Simulation summary

HSE06-D3(BJ)//r2SCAN+rVV10 predicts that the etch step (*Si)2(*SiCl)Si• + CH2F2(g) → (*Si)2(*SiCl)SiF + CH2F(g) (the dangling bond taking F from CH2F2) on silicon (100) surface in the 2×1 reconstruction with one chlorine atom at each end of every dimer (simulation box with 1.18 nm² in-plane area) (remark: its k-points omit Γ, so the gap may be too wide) has a calculated gap of the thin slab with its surface states (before the step) of 1.48 eV, a highest occupied level of the slab (before the step, relative to vacuum) of -6.32 eV, a lowest unoccupied level of the slab (before the step, relative to vacuum) of -4.84 eV, a calculated gap of the thin slab with its surface states (after the step, with any gaseous product gone) of 1.95 eV, a highest occupied level of the slab (after the step, with any gaseous product gone, relative to vacuum) of -6.61 eV and a lowest unoccupied level of the slab (after the step, with any gaseous product gone, relative to vacuum) of -4.66 eV.
DFT (PBEsol) predicts that wurtzite GaN with 8.33% Lu on the cation sublattice ((0001)-oriented film at -2% biaxial strain, single Ga44Lu4N48 special quasirandom structure) (remark: not checked against measurements) has a static permittivity perpendicular to c (at fixed strain) of 9.93 and a static permittivity along c (at fixed strain) of 11.32.
PBEsol on rescaled r2SCAN geometries (VASP) predicts that interstitial Na at the I3 (T2) stacking fault on (0001) in Ge (P63/mmc, no. 194) (charge state +1) (remark: not checked against measurements) has a segregation energy (on the lowest site in or beside the fault, negative if bound) of 0.017 eV.
transition-state theory on ωB97M-V//r2SCAN+rVV10 predicts that the reaction C5HF6O2* + H2 → Hhfac + H* at a full inhibitor layer of hexafluoroacetylacetone (enol) (bound by Hhfac + OH* → C5HO2F6* + H2O; 0.7 per nm²) on methyl-terminated amorphous SiO2 with residual OH (2.8 Si-CH3 and 1.4 OH per nm²), a model of SiOCH (A = 1.45 nm², P = 10 Pa) (remark: r2SCAN+rVV10 missed its lab check on layers' densities and losses; one patch of a glass that a learned potential made; the slab may have a lower form) has a log10 of the net rate per site in s⁻¹, ignoring competing reactions (150 °C) of -22.3, a log10 of the net rate per site in s⁻¹, ignoring competing reactions (250 °C) of -17.7, a log10 of the net rate per site in s⁻¹, ignoring competing reactions (350 °C) of -14.7 and a log10 of the net rate per site in s⁻¹, ignoring competing reactions (450 °C) of -12.4.